DFT results

crystal & symmetry & case & method & total magnetic moment per atom [μB per atom] \\
\hline
Zr2CrAu & Fm-3m & on the lattice of Zr2MoAu & LDA (VWN) & 0.00 \\
TiCoNi & #74 & - & TM & 0.19 \\